According to HSE06, an Al-on-Cd substitution in chalcopyrite CdSnAs2 (1 in 8) has a calculated energy gap between occupied and unoccupied states of 0.000 eV.
At the PBEsol level, the (111) surface of Fe2Rh6B [No. 225] (8.9 Å film) shows a work function Φ of 5.21 eV.
According to r²SCAN, Li substituting for Pd (next to 2 Mn, 2 Ni and 8 Pd) in MnPd6Ni [P4/mmm] (1 in 24) has a near-Fermi-level density of states (DOS, window half-width ≈ 0.4 eV) of 0.805 states/eV per atom, a near-EF spin polarization of -35.19 %, a total magnetization of the cell of 27.3 Bohr magnetons and a highest spin magnetic moment among all atomic sites of 4.261 Bohr magnetons.
According to MACE-MPA-0+D3(BJ) (machine-learned potential), SnGe2SiTe4S4 [No. 3] has a transverse sound velocity vt of the polycrystalline aggregate of 1.724 km s⁻¹ and a Debye temperature ΘD from the average sound velocity of 187.8 K.
According to HSE06, a neutral Cl-site vacancy in Cs2PtCl4 [No. 123] (28-atom cell) has a calculated largest energy gap near the Fermi level of 2.404 eV, a calculated energy gap between occupied and unoccupied states of 2.404 eV, a total magnetization of the cell of 1 Bohr magnetons and a highest spin magnetic moment among all atomic sites of 0.560 Bohr magnetons.
According to BEEF-vdW, the (001) surface of YWN2 [No. 62] (5.2 Å film) (remark: doubtful: it includes the strain energy of another functional's geometry) has a surface energy γ of 2.46 J m-2.
At the MACE-MPA-0 (machine-learned potential) level, Mg2ZnCoF8 [P-1] shows a V/N of 11.9 Å³/atom.
At the r²SCAN level, Cl substituting for O (site 2 of 3) in Sr4Fe4O11 [Cmmm] (1 in 22) (remark: not the ground state) shows a near-Fermi-level density of states (DOS, window half-width ≈ 0.4 eV) of 0.218 states/eV per atom, a near-EF spin polarization of -57.47 %, a total magnetization of the cell of 35.18 Bohr magnetons and a highest spin magnetic moment among all atomic sites of 3.825 Bohr magnetons.
At the PBEsol level, Ag substituting for Mn in MnZn2WO6 [R3] (1 in 4) (remark: not the ground state) shows a ΔE_sub of 2.47 eV.
According to HSE06+D3(BJ), a S-on-Se substitution in 1T-VSe2 [No. 164] (1 in 18) (remark: doubtful: the cells may differ in a second way, such as a distortion that only some of them made, so their differences needn't come from the stated change) has a ΔE_sub of -0.86 eV.
At the HSE06 level, Ge substituting for Si (site 3 of 3) in Mn3Fe8Si5 [Pm-3m] (20% Ge) (remark: doubtful: the cell isn't fully relaxed) shows a near-Fermi-level density of states (DOS, window half-width ≈ 0.4 eV) of 0.383 states/eV per atom, a near-EF spin polarization of -20.60 %, a total magnetization of the cell of 26.68 Bohr magnetons and a highest spin magnetic moment among all atomic sites of 3.394 Bohr magnetons.
At the HSE06 level, a Ba-on-Rb substitution in RbKAgP [No. 38] (1 in 8) shows a calculated largest energy gap near the Fermi level of 1.672 eV and a calculated energy gap between occupied and unoccupied states of 0.000 eV.
According to r²SCAN, neutral Cu on the Ag site in AgCuAl3 [No. 107] (45-atom cell) (remark: doubtful) has a near-Fermi-level density of states (DOS, window half-width ≈ 0.4 eV) of 0.314 states/eV per atom.
At the r²SCAN level, the (001) surface of Ca3CrN3 [No. 63] (5.0 Å film) shows an E_vac − E_VBM of 3.27 eV.
According to r²SCAN, the (10-10) surface of ScCo2 [P63/mmc] (12.4 Å film) has a near-Fermi-level density of states (DOS, window half-width ≈ 0.2 eV) of 0.750 states/eV per atom, a near-EF spin polarization of -33.95 % and a highest spin magnetic moment among all atomic sites of 1.951 Bohr magnetons.
At the r²SCAN level, a neutral Zr-site vacancy (4-fold site) in Zr5TaGe4 [No. 83] (30-atom cell) shows a near-Fermi-level density of states (DOS, window half-width ≈ 0.4 eV) of 0.542 states/eV per atom.
According to HSE06, a (101) slab of Nb2Co (about 10 Å thick, with Ni for the outermost Co) has a near-Fermi-level density of states (DOS, window half-width ≈ 0.2 eV) of 0.849 states/eV per atom.
According to PBEsol, a neutral Ga-site vacancy in Hf4GaN2 [No. 11] (28-atom cell, from the pure elements) (remark: doubtful: it relaxed to a cell whose proportions differ from the given one's by over 8%) has an E_form of 1.97 eV.
According to r²SCAN, Ir substituting for Rh in RhAsS [Pca21] (1 in 8) has a lattice constant a of 5.809 angstrom, a b-axis length of 5.818 angstrom, a lattice parameter c of 5.801 angstrom, a mean distance between the dopant and its 6 nearest neighbours of 2.427 angstrom and an atomic volume change ΔΩ/Ω0 of 0.043 %.
According to HISS, the (100) surface of CsTl2NbTe4 [No. 121] (8.2 Å film) has an electron affinity χ of 3.64 eV.
At the PBEsol level, a neutral He interstitial in Y2RhAl8 [No. 123] (33-atom cell) shows a near-Fermi-level density of states (DOS, window half-width ≈ 0.4 eV) of 0.284 states/eV per atom.
At the AM05 level, the (110) surface of Ti2WAl [No. 225] (11.1 Å film) shows a work function Φ of 4.06 eV.
According to SevenNet-0 (machine-learned potential), SrCaPt6Ga4 [P6/mmm] has a G_VRH of 33.54 GPa, a Hill-averaged Young's modulus of 93.11 GPa, an elastic stiffness constant C11 of 169.8 GPa, an elastic stiffness constant C12 of 109.3 GPa, an elastic stiffness constant C13 of 121.4 GPa and an elastic stiffness constant C33 of 222.1 GPa.
At the r²SCAN level, the (110) surface of ScZr4N5 [No. 87] (20.3 Å film) shows a work function Φ of 2.17 eV.